formula	space group	case	theory	computed band gap [eV]	expt.
c-trizirconium tetranitride	No. 220	on the r2SCAN structure	HSE06	1.6	band gap 1.6 eV (cubic Th3P4 type, direct; spectroscopy combined with theory, soft X-ray spectroscopy)